## lanthanum gallium chloride La₃Ga₄Cl [I4/mcm, No. 140], r2SCAN structure
r²SCAN + SOC + Boltzmann transport with a constant relaxation time results
remark: the same calculation in r2SCAN missed its lab check on Hall coefficients for a constant mean free path; the mean Hall coefficient's sign depends on the scattering that is assumed
ordinary Hall coefficient for B ∥ a and ωcτ ≪ 1 at 295 K (RH < 0 for electrons): -1.07 ×10⁻¹⁰ m³/C
ordinary Hall resistivity per unit field ρH/B at 295 K for weak B along c (negative for electron-like conduction): 14.8 ×10⁻¹⁰ m³/C
directionally averaged low-field Hall coefficient R0 at T = 295 K: 4.22 ×10⁻¹⁰ m³/C

## wurtzite AlN with In on 8.33% of the cation sites, (0001) film at +3% biaxial strain, one quasi-random Al44In4N48 cell, uniform polarization reversal through the layered hexagonal structure
r²SCAN+rVV10 results
remark: this method missed its lab check; real films switch at far lower fields
intrinsic coercive field from the maximum slope of the switching path, forward: 26.8 MV/cm
intrinsic Ec from the steepest slope of the path (backward): 26.7 MV/cm

## polar orthorhombic Hf₀.₅Zr₀.₅O₂ with Si substituting for 3.12% of the cations, stress-free, one quasi-random Zr16Hf15SiO64 cell, single domain, axis 1 the long one and 3 along the polarization as counted from fluorite
HSE06 hybrid DFT results
remark: not checked against measurements
elastic constant C44: 92 GPa
elastic constant C55: 86 GPa
elastic constant C66: 121 GPa

## Zr(NMe2)4 adsorbed on amorphous Al2O3 with 7.2 F per nm², coverage 0.45 per nm², intact
rev-vdW-DF2//r²SCAN+rVV10 results
remark: not checked against measurements; one small patch, and a learned potential made the glass; the surface is metastable, as it has a lower form; a bond of the surface opens
adsorption energy (negative if bound): -2.78 eV

## clean RuAl(110), Zr atom (bonded to 4 Cl, and to Ru of the surface) of intact adsorbed ZrCl4, coverage 1.00 per nm²
RPBE ΔSCF on r²SCAN+rVV10 geometries results
remark: not checked against measurements; less sure for a transition metal in a compound
Zr 3d5/2 BE shift from Zr with 4 bonded Cl neighbors in ZrCl₄ vapor (WF of the adsorbate-free surface added): -4.32 eV

## Re(0001) bearing 3.8 terrace Cl per nm², etch step *ReCl3 + *Cl → ReCl4(g) (the Re is an adatom, and takes Cl from the terrace), 1.05 nm² cell
r²SCAN+rVV10 results
remark: not checked against measurements; the open-shell product is less sure; the path was followed in a higher electronic state
desorption energy of the volatile product: 5.23 eV

## the gas-phase silylation Ga(C2H5)3 + SiH4 → Ga(C2H5)2(SiH3) + C2H6
r²SCAN-D4//ωB97X-D3(BJ) results
remark: not checked against measurements
enthalpy barrier at 298 K with respect to the free reactants on the singlet potential energy surface: 104.1 kJ mol⁻¹

## indium nitride InN [P6₃mc, No. 186], Zn on In's site at the inversion domain boundary of the type IDB* on (10-10), charge -1
r2SCAN meta-GGA results
remark: not checked against measurements
segregation energy at the site closest to the fault plane (negative = bound): -0.060 eV